First-principles data

With r2SCAN meta-GGA, we obtain for a-Hf₀.₈Si₀.₂O₁.₄₅N₀.₃₆ in contact with SiGe (remark: a learned potential made the glass; this method failed its lab check) a dielectric layer mass density of 7.670 g/cm^3 and a high-frequency dielectric constant of the insulator of 4.077.
Calculations on a-Zr₀.₈Y₀.₂O₁.₉ in contact with Si with r2SCAN meta-GGA (remark: a learned potential made the glass; this method failed its lab check) yield a dielectric layer mass density of 5.352 g/cm^3 and a high-frequency dielectric constant of the insulator of 4.465.
Calculations on amorphous Zr0.6Ti0.4O2 on 4H-SiC with r2SCAN meta-GGA (remark: a learned potential made the glass) yield a dielectric layer mass density of 4.575 g/cm^3 and a high-frequency dielectric constant of the insulator of 4.676.
With r2SCAN meta-GGA, we obtain for a-In₂Si₂O₇ in contact with GaSb (remark: a learned potential made the glass; this method failed its lab check) a dielectric layer mass density of 4.184 g/cm^3 and a high-frequency dielectric constant of the insulator of 2.917.
Calculations on a-Mg₀.₇Sc₀.₃O₁.₁₅ in contact with monolayer WSe₂ with r2SCAN meta-GGA (remark: a learned potential made the glass; this method failed its lab check) yield a dielectric layer mass density of 3.198 g/cm^3 and a high-frequency dielectric constant of the insulator of 3.325.
Calculations on a-Y₀.₈Si₀.₂O₁.₁₆N₀.₂₉ in contact with 4H-SiC with r2SCAN meta-GGA (remark: a learned potential made the glass) yield a dielectric layer mass density of 4.626 g/cm^3 and a high-frequency dielectric constant of the insulator of 3.955.
Calculations on a-Be₀.₆Zr₀.₄O₁.₄ in contact with 4H-SiC with r2SCAN meta-GGA (remark: a learned potential made the glass) yield a dielectric layer mass density of 4.107 g/cm^3 and a high-frequency dielectric constant of the insulator of 3.700.
With r2SCAN meta-GGA, we obtain for a-Si₀.₇Hf₀.₃O₂ in contact with 4H-SiC (remark: a learned potential made the glass) a dielectric layer mass density of 3.711 g/cm^3 and a high-frequency dielectric constant of the insulator of 2.463.